Calculated properties

- monoclinic hafnium dioxide, Sn-Mg pair (Sn$_\text{Hf}$–Mg$_\text{Hf}$), charge -2, atom: Mg with 7 O at 2.01 to 2.51 Å, part of the defect: HSE06 ΔSCF on r2SCAN geometries (remark: such values missed their lab check, which had only other elements; the frozen core may make Mg's shifts 10 to 20% too large) Mg 2p XPS chemical shift vs. Mg on the Hf site (q = -2) 0.02 eV
- surface reaction RhF$_4$(ads) → RhF$_3$(ads) + F(ads) on Al/Rh-terminated RhAl(110) initially covered with 7.9 C adatoms per nm², 1.01 nm² surface supercell: rev-vdW-DF2 (remark: this method missed its lab check on clean surfaces' barriers; the surface itself rearranges; a bond is so stretched that an adsorbate may be little more than its pieces; the layer rearranges into a lower form than its reference; an adsorbed state may be short-lived; the layer rearranges into a higher form than its reference, and a lower one may exist; the layer has a lower arrangement that the search missed; counts from the reactant's rearranged layer; may include a further rebuilding of the surface; the layer is metastable; no saddle was found on the path; further bonds break past the saddle) E$_{max}$(proposed path) − E(separately adsorbed products) 1.86 eV
- aqueous cleavage of the Hf-O bond of Hf(OH)3-OTi(OH)3 (a cluster model of doped or mixed HfO2) by acid hydrolysis with H3O⁺, hydrolysis reaction, 3 additional explicit waters, etchant concentration 1 mol/L: LC-ωPBE-D3(BJ)/SMD//B3LYP-D4 (remark: this method missed its lab check; the metal has fewer neighbors than in many solids, so may react far more easily than its film; the metal may hold too few waters; ωB97M-V's barriers on metals are below measured ones; forms with a further bridge, which can be much lower, were left out) activation free energy at 25 °C (largest rise from the reactants or any earlier minimum) 68.8 kJ mol⁻¹, log10 of the Eyring rate constant per bond (s⁻¹) at 25 °C and 1 M etchant 0.7
- amorphous In-Ga-Zn oxide (In:Ga:Zn = 1:4:1), O atom (bonded to 3 Ga; 3.78 Å from the defect) at an O vacancy holding one H (charge -1; as H on metal; the missing O was bonded to 2 Ga; nearest metals Ga at 1.9 Å, Ga at 2.3 Å, Zn at 2.6 Å, Ga at 2.9 Å and Zn at 3.0 Å): LAK on r2SCAN geometries (remark: such values missed their lab check; a learned potential made the glass; metals trap two of the electrons, and in HSE06 such forms are almost never as stable as charge +1; the sign means little, as η is near 1) ¹⁷O quadrupole coupling constant (C_Q) 4.90 MHz
- amorphous Ga-Zn oxide (Ga:Zn = 2:1), O atom (bonded to 2 Ga and 1 Zn; to 2 Ga without the defect; 3.81 Å from the defect) at an O vacancy holding two H (charge 0; as two H on metals; the missing O was bonded to 2 Ga and 1 Zn; nearest metals Ga at 1.7 Å, Zn at 1.8 Å, Ga at 2.1 Å, Ga at 3.0 Å and Ga at 3.3 Å): r²SCAN (remark: such values missed their lab check; a learned potential made the glass) ¹⁷O quadrupole coupling constant (C_Q) -5.25 MHz, EFG tensor asymmetry 0.87
- the aqueous cleavage of the Sc-O bond of Sc(OH)2(H2O)-OSc(OH)2(H2O) (a cluster model of Sc2O3) by HF, 3 further explicit waters, etchant at 1 mol/L, a path on which the metal first binds the new group: LC-ωPBE-D3(BJ)/SMD//B3LYP-D4 (remark: this method missed its lab check; includes the metal's uptake of water; the metal may hold too few waters; forms with a further bridge, which can be much lower, were left out) Gibbs free energy of association of the separated reactants into the reactant complex at 25 °C -83.8 kJ mol⁻¹, Gibbs free energy of the first transition state (Sc-F bond formation) relative to the separated reactants at 25 °C -62.2 kJ mol⁻¹, Gibbs free energy of the intermediate (bond intact, new non-water ligand on the metal) relative to the separated reactants at 25 °C -116.4 kJ mol⁻¹, relative free energy of TS2 at 25 °C (Sc-O cleavage, separated reactants taken as zero) -77.7 kJ mol⁻¹
- SiH$_3$CH$_3$* → CH$_3$* + SiH$_3$* on Cl-precovered, Si-terminated NiSi$_2$(111) (9.5 Cl/nm²), 1.15 nm² surface supercell: RPBE//rev-vdW-DF2 (remark: the barrier may be too high, as the path starts above the reactants' lowest state; the surface itself rearranges; the layer rearranges into a higher form than its reference, and a lower one may exist) energy of the activated complex relative to the reactant in the gas phase 4.46 eV, coverage-induced shift of the transition-state energy from its clean-surface value, both relative to the gas phase 2.49 eV
- amorphous multicomponent oxide with In, Ga and Zn cations in a mole ratio of 2:1:3, O atom (neighbours Ga at 1.85 Å (which has 4 O), Zn at 1.93 Å (4 O), Zn at 1.98 Å (4 O); 2.48 Å from the defect) at an O vacancy holding one H (charge -1; as H on metal; the missing O was bonded to 2 In and 1 Ga; nearest metals In at 1.9 Å, Ga at 1.9 Å, In at 2.4 Å, Zn at 2.6 Å and Zn at 3.3 Å): HSE06 ΔSCF on r2SCAN geometries (remark: not checked against measurements; a learned potential made the glass; it may ionize in a larger cell; metals trap two of the electrons, and in HSE06 such forms are almost never as stable as charge +1; without the cell's charged background, about 0.2 eV higher per unit of positive charge) O 1s core-level shift (CLS) from the mean O binding energy in the pristine film -0.13 eV
- reconstructed SrO-terminated tetragonal SrTiO$_3$(001) after hydroxylation, with bridging OH on two Sr and lattice OH, in which 1.7 OH per nm² have been replaced by Br, surface unit cell of 1.21 nm²: r2SCAN+rVV10 (remark: from a provisional projection) mean ICOHP for Br-Sr pairs where the added Br binds to 2 Sr -0.96 eV, ⟨ICOBI⟩(Br–Sr), added Br, CN_Sr = 2 0.16
- amorphous InGaZnO4 with 6.9 OH per nm², surface Ga atom (bonded to 4 O, and to N of the adsorbate; 1.0 Å below the adsorbate-free surface's top heavy atom; one of 2 alike) beside intact adsorbed In(NMe2)3, coverage 0.86 per nm²: PBEsol ΔSCF on r2SCAN+rVV10 geometries (remark: its lab check passed, but had no case like this; one small patch, and a learned potential made the glass; the surface is metastable, as it has a lower form; its calibration, in a metal, may not carry over) Ga 2p3/2 core-level binding energy (CLBE, from the surface's pre-adsorption vacuum level, aligned to one measured peak) 1121.75 eV
- amorphous multicomponent oxide with In, Ga and Zn cations in a mole ratio of 2:1:1, H on metal at an O vacancy holding one H (charge -1; with two electrons trapped on metals): HSE06 on r2SCAN geometries (remark: such values missed their lab check, which had only other elements; a learned potential made the glass; most sites may ionize in a larger cell; some sites aren't minima in HSE06; some sites include a lasting rearrangement of the glass; most sites are probably less stable than at charge +1) mean magnitude of the ²H quadrupolar coupling constant C_Q over 34 sites 0.061 MHz, ²H C_Q magnitude (min. of 34 sites) 0.026 MHz, ²H quadrupole coupling e²qQ/h (C_Q), largest magnitude among 34 sites 0.096 MHz, spread (1 s.d.) in the absolute value of the nuclear quadrupole coupling constant C_Q of ²H among 34 sites 0.019 MHz, ⟨abs(C_Q)⟩ of ²H over 3 sites bonded to 1 In 0.057 MHz, ⟨abs(C_Q)⟩ of ²H over 5 sites bonded to 2 In 0.053 MHz
- amorphous multicomponent oxide with In, Ga and Zn cations in a mole ratio of 2:3:1, Zn atom (bonded to 5 O; 3.39 Å from the defect) at an O vacancy (charge 0; the missing O was bonded to 3 In; nearest metals In at 1.8 Å, In at 2.0 Å, In at 2.5 Å, Zn at 3.4 Å and Ga at 3.5 Å): LAK on r2SCAN geometries (remark: such values missed their lab check; a learned potential made the glass; the sign means little, as η is near 1) ⁶⁷Zn quadrupolar coupling constant C_Q -12.4 MHz